Crystal; Symmetry; Case; Method; Strain along the (001) plane normal [%]
Fe6GaGe; P4/mmm, No. 123; ε_biax = +1.5% in the (001) plane; GGA-PBEsol; -2.167
Pb6CdS7; I4/mmm, No. 139; ε_biax = -1% in the (001) plane; r²SCAN; 0.277